alpha-calcium difluoride, O$_\text{F}$-v$_\text{F}$ complex, 0 charge state, C_2v configuration
functional: HSE06 at r2SCAN's lattice
mean distance from O to 4 Ca neighbours (for the defect's O): 2.237 Å